DFT results

GaAs, tungsten at an interstitial site, charge +1, spin 1/2, about C3v symmetry, nucleus: As with 4 Ga at 2.48 to 2.59 Å and 1 W at 2.78 Å, 2.78 Å from the atom with the most spin, mean of 3 alike by r2SCAN on HSE06 geometries → quadrupole coupling eQVzz/h of ⁷⁵As 30.3 MHz, net spin on the atom (in its Voronoi cell) 0.054 electrons
4H-SiC, arsenic-on-silicon substitution complexed with a vanadium-on-silicon substitution, 4H polytype, charge +1, spin 1/2, on the hexagonal site of Si and the quasi-cubic site of Si, about Cs symmetry, nucleus: As with 4 C at 1.91 to 1.93 Å, part of the defect, 3.17 Å from the atom with the most spin by DD-PBE0 on HSE06 geometries → quadrupole coupling eQVzz/h of ⁷⁵As -11.3 MHz, net spin on the atom (in its Voronoi cell) 0.016 electrons